Calculated properties

We ran PET-MAD-S 1.6 (machine-learned potential) on Al5Ge in Cmmm, No. 65 and found that its lowest optical phonon frequency at Γ (imaginary shown as negative) is 65.25 cm^-1. When Hf2YN3 in P-3m1, No. 164 (+2% uniaxial deformation along [0001]) is calculated with DFT-r2SCAN, the lowest optical phonon frequency at Γ (imaginary shown as negative) is 96.33 cm^-1.